DFT results

Calculations on ordered Zn2Sn0.5Si0.5O4 (I-4, tetragonal) with GGA-PBEsol (remark: doubtful) yield a hole effective mass (harmonic mean over directions) of 3.545 m₀.
Calculations on Ba2SrTi3O9 (P-3m1) with r2SCAN+rVV10 (remark: doubtful) yield a hole effective mass (harmonic mean over directions) of 1.154 m₀.
With GGA-PBE, we obtain for HfZrSi2O8 (C222) (remark: doubtful) a hole effective mass (harmonic mean over directions) of 5.385 m₀.
With GGA-PBE, we obtain for Al4SbAs3 (P-43m) a hole effective mass (harmonic mean over directions) of 0.193 m₀.
With rev-vdW-DF2, we obtain for MgPbS2 (P3m1, trigonal) a hole effective mass (harmonic mean over directions) of 0.657 m₀.
Calculations on Cs2PbO3 (Cmc21) (at 2 GPa) with PBEsol+D3 (remark: doubtful) yield a hole effective mass (harmonic mean over directions) of 2.448 m₀.
Calculations on Hf2GeSiO8 (Cmm2) (+5.4% shear strain between [001] and [100]) with r²SCAN yield a hole effective mass (harmonic mean over directions) of 2.049 m₀, an elastic strain energy of 12.14 meV per atom and a shearing stress of 6.938 GPa.
Calculations on a freestanding sheet of Sn3S2Se4 (+1.6% biaxial strain in its plane) with optB88-vdW yield a hole effective mass (harmonic mean over directions) of 0.455 m₀, an elastic strain energy of 5.060 meV per atom and an average in-plane stress σ2D (+ tensile, − compressive) of 1.143 N/m.
With optB88-vdW, we obtain for Zn2MgO3 (Cc, monoclinic) (-3% uniaxial strain along [001]) a hole effective mass (harmonic mean over directions) of 0.785 m₀.
With PBE+D3(BJ), we obtain for GeSi2O6 (C2, monoclinic) (-2% biaxial strain in the (001) plane) (remark: doubtful) a hole effective mass (harmonic mean over directions) of 3.503 m₀.
With r2SCAN+D3(BJ), we obtain for demicheleite-(Cl) (BiSCl) (at 6 GPa) a hole effective mass (harmonic mean over directions) of 0.529 m₀.
Calculations on TiAl2PbO6 (I-42m, tetragonal) (at 10 GPa) with GGA-PBE (remark: doubtful) yield a hole effective mass (harmonic mean over directions) of 0.778 m₀.
Calculations on AuIrRb4C4 (P-3m1, trigonal) with optB88-vdW yield a hole effective mass (harmonic mean over directions) of 0.656 m₀.
With r²SCAN, we obtain for K3SbS4 (I-43m, cubic) a hole effective mass (harmonic mean over directions) of 1.570 m₀.
With GGA-PBE, we obtain for BiSn2ScO6 (Imm2, orthorhombic) (remark: doubtful: the gap is so narrow that the bands may be inverted) a hole effective mass (harmonic mean over directions) of 0.920 m₀.
Calculations on InSr2NbO6 (P4/mmm) with r²SCAN yield a hole effective mass (harmonic mean over directions) of 0.630 m₀.
With GGA-PBE, we obtain for InGaScAlO6 (R3) (remark: doubtful) a hole effective mass (harmonic mean over directions) of 2.002 m₀.
Calculations on BiSbTe3 (Pmc21, orthorhombic) (+0.8% biaxial strain in the (001) plane) with PBE+D3(BJ) yield a hole effective mass (harmonic mean over directions) of 0.165 m₀, an elastic strain energy of 0.753 meV per atom and an average in-plane stress (tensile positive) of 0.482 GPa. In the lab, BiSbTe3 (R-3m) shows a hole mass of 0.14 m_e (single crystal, cyclotron mass, p-type metallic sample, Shubnikov-de Haas oscillations).
With SCAN, we obtain for YSc2N3 (Immm, orthorhombic) a hole effective mass (harmonic mean over directions) of 0.366 m₀.
With GFN1-xTB (tight binding), we obtain for ordered Ge0.5Si2.5N4 (I-4, tetragonal) (+1.5% uniaxial strain along [110]) (remark: doubtful) a hole effective mass (harmonic mean over directions) of 2.436 m₀.
With AM05, we obtain for Ti2SiO6 (C2, monoclinic) (-2% uniaxial strain along [001]) (remark: doubtful) a hole effective mass (harmonic mean over directions) of 2.101 m₀, an elastic strain energy of 1.329 meV per atom and a uniaxial stress (tension positive) of -0.941 GPa.
With AM05, we obtain for ordered Ba0.5Sr0.5HfO3 (P4/mmm, tetragonal) (-1% uniaxial strain along [001]) (remark: doubtful) a hole effective mass (harmonic mean over directions) of 1.201 m₀.
With rev-vdW-DF2, we obtain for GeBi3SbTe7 (P3m1, trigonal) a hole effective mass (harmonic mean over directions) of 0.074 m₀.
With GFN1-xTB (tight binding), we obtain for B4N3P (Cm) (-1.5% biaxial strain in the (001) plane) a hole effective mass (harmonic mean over directions) of 0.536 m₀, an elastic strain energy of 7.094 meV per atom and an average in-plane stress (tensile positive) of -10.40 GPa.
With LDA, we obtain for ScGaO3 (C2/m) (remark: doubtful) a hole effective mass (harmonic mean over directions) of 1.352 m₀.
Calculations on Al5P3AsSb (R3m) with r²SCAN yield a hole effective mass (harmonic mean over directions) of 0.291 m₀.
With mBJ, we obtain for ordered LiTa0.5Nb0.5O3 (R3, rhombohedral) (+0.8% biaxial strain in the (0001) plane) (remark: doubtful) a hole effective mass (harmonic mean over directions) of 2.671 m₀.
With r²SCAN, we obtain for ordered Mg1.5Zn1.5In2N4 (C2, monoclinic) a hole effective mass (harmonic mean over directions) of 0.190 m₀.
Calculations on a freestanding sheet of Ga5InTe6 (-2.4% biaxial strain in its plane) with GGA-PBEsol yield a hole effective mass (harmonic mean over directions) of 0.358 m₀, an elastic strain energy of 8.391 meV per atom and an average in-plane stress σ2D (+ tensile, − compressive) of -1.396 N/m.
Calculations on PbSi4C7 (P-6, hexagonal) with PBE+D3(BJ) (remark: doubtful: the gap is so narrow that the bands may be inverted) yield a hole effective mass (harmonic mean over directions) of 0.107 m₀.
With PBE+D3(BJ), we obtain for Na2Te3 (Cmce, orthorhombic) a hole effective mass (harmonic mean over directions) of 0.410 m₀.
With GGA-PBEsol, we obtain for AlScLa2O6 (R-3, rhombohedral) (-0.5% uniaxial strain along [1-100]) a hole effective mass (harmonic mean over directions) of 1.415 m₀, an elastic strain energy of -1.175 meV per atom and a uniaxial stress (tension positive) of -0.061 GPa.